Simulation summary

According to r²SCAN, Ca2Pd4GaSb3 [P-4m2] has a magnitude of C_Q(Ga) of 18.7 MHz and a frequency of the uppermost Ga NQR line of 9.37 MHz.